Computed values

| compound | space group | case | method | remark | result |
|---|---|---|---|---|---|
| Al<sub>4</sub>Mn | I4/m | - | DFT-PBEsol | - | magnetic moment 0.3 μB/atom |
| Rh<sub>5</sub>Nb | - | (100) thin film, approximately 8 Å thick | DFT-PBEsol | - | density of states within about 0.2 eV of the Fermi level 1.349 states/eV per atom |
| CaYAgS3 | P21/m | neutral Ag vacancy, 24-atom cell, from the pure elements | DFT (LDA) | doubtful: it includes the strain energy of another functional's geometry | formation energy 1.1 eV |
| Ag<sub>3</sub>HfS<sub>4</sub> | P-43m | - | DFT-PBEsol | - | density of states within about 0.4 eV of the Fermi level 0.704 states/eV per atom |
| Zn<sub>6</sub>Ni<sub>5</sub>Mn | Immm | - | DFT-PBEsol | without LO-TO splitting | highest zone-center phonon 270 cm-1 |
| MoW<sub>3</sub>S<sub>5</sub>Te<sub>3</sub> | Pm | neutral Te monovacancy (V<sub>Te</sub>) (site 2 of 3), 24-atom simulation cell | rVV10 | - | calculated gap between filled and empty levels 0.000 eV |
| ScCoBN | P4/nmm | neutral N vacancy, 32-atom cell | DFT-HSE06 | - | density of states within about 0.4 eV of the Fermi level 0.204 states/eV per atom |
| Mg<sub>2</sub>B | C2/m | (010) surface plane, d<sub>slab</sub> = 9.4 Å | rMS-RPBEl | - | surface energy 1.2 J/m2 |